First-principles data

* InGaAlP3 in Cm, (010) surface, 4.0 Å film: PET-MAD-S 1.6 (machine-learned potential) surface energy σ 0.7 J/m^2
* SrAuSi3 in I4mm, (100) surface, 6.6 Å film: BLYP work function 3.6 eV
* monoclinic Fe2Ni2Tl2Te3S in C2: DFT-PBEsol (remark: not the ground state) atomic volume 21 Å3/atom
* trigonal BaSr2TiSn2O9 in P-3m1: DFT-PBE conduction-band effective mass 0.36 m_0
* HfO2 in P42/nmc, neutral Li interstitial, 24-atom cell: DFT-PBE calculated max. energy gap near EF 4.223 eV, calculated E_gap (HOMO-LUMO) 0.000 eV; vs lab value: undoped HfO2 (monoclinic, P21/c): band gap = 6.0 eV (approximate)
* tetragonal GaPO4 in I-4, (100) surface, 9.9 Å thick film: DFT-PBE (remark: doubtful: it includes the strain energy of another functional's geometry) surface energy σ 0.9 J/m^2
* cubic CdO (cadmium oxide) in F-43m, (110) surface, 10.8 Å thick film: DFT-PBEsol electron affinity (EA) 5.4 eV
* tetragonal Rb2PdAgF6 (rubidium palladium silver fluoride) in I4/mmm, neutral F vacancy defect, vs. pure elements, 30 atoms/cell: DFT-PBEsol energy of formation 2.7 eV
* La2Ni2Ga3Al in Cmmm, (100) surface, 10.6 Å film: PW91 work function 3.5 eV
* Zr, (10-10) film, ~11 Å thick: DFT-PBE average DOS within approximately ±0.2 eV of the Fermi level 1.403 states/eV per atom
* trigonal Si3C in P3m1, (11-20) surface, 6.8 Å thick film: r2SCAN+D4 calculated Eg^dir 0.717 eV
* L12 Fe3Pt, Pb replacing Pt, 25% Pb-doped: DFT-PBEsol (remark: doubtful) change in average atomic volume 2.142 %